First-principles data

Li<sub>2</sub>PbGeS<sub>4</sub> in I-42m, #121 by DFT-PBEsol -> calculated minimum direct band gap 2.24 eV